Computed values

rock-salt ScAs; MS2; magnetic moment: 0.00 μ_B/atom
orthorhombic MnNb2 (Cmmm); r2SCAN (remark: the magnetic order is undecided); magnetic moment: 0.12 μ_B/atom
orthorhombic GaMgLaTe4 (Ama2); r2SCAN+rVV10; magnetic moment: 0.00 μ_B/atom
trigonal Zr7B3 (P-3m1); r2SCAN; magnetic moment: 0.00 μ_B/atom
orthorhombic FeRbO2 (Ima2); r2SCAN+U; magnetic moment: 0.00 μ_B/atom
rhombohedral Fe9Ti2Th (R-3m); r2SCAN; magnetic moment: 1.48 μ_B/atom
tetragonal ZrMnPbO5 (P4_2/nmc); r2SCAN+U+rVV10; magnetic moment: 0.00 μ_B/atom
hexagonal ScB3O6 (P6_3/mmc); r2SCAN+U; magnetic moment: 0.00 μ_B/atom
SrTcO3 (Pnma); r2SCAN; magnetic moment: 0.00 μ_B/atom
CuMn3CrO8 (R3m); r2SCAN+U; magnetic moment: 0.92 μ_B/atom
orthorhombic GaFe2Rb3O6 (P222_1); r2SCAN; magnetic moment: 0.00 μ_B/atom
trigonal Zr2SrO5 (P-3); r2SCAN; magnetic moment: 0.00 μ_B/atom